{"formula": "CdI2-type hafnium ditelluride", "xc": "MS-PBEl", "density of states within about 0.4 eV of the Fermi level [states/eV per atom]": 0.258}
{"formula": "rhombohedral Ru6Pt", "sg": "R-3m", "xc": "r²SCAN-L", "remark": "doubtful: it includes the strain energy of another functional's geometry", "formation energy [eV/atom]": 0.09}
{"formula": "AlTiTaO6", "sg": "P42nm", "case": "(100) surface, 4.6 Å film", "xc": "r²SCAN", "ionization potential [eV]": 8.30}
{"formula": "orthorhombic lithium sulphide", "sg": "Pnma", "case": "neutral missing Li atom (4-fold site), 48-atom supercell, Li-rich conditions", "xc": "rSCAN", "remark": "doubtful: it includes the strain energy of another functional's geometry", "formation energy [eV]": 3.38}